At the r2SCAN+rVV10 level, C3H9HgI3S in P21/c shows a theoretical band gap of 2.52 eV.